Simulation summary

[LDA (VWN)] N1 Ta1 (P-62m): theoretical bandgap energy = 0.00 eV [experiment: band gap = 0 eV (ε, hexagonal, a metal, no gap)]
[vdW-DF-cx] S1 Se1 Zn2 (Pmn21), -0.8% equibiaxial strain in (010): theoretical bandgap energy = 1.64 eV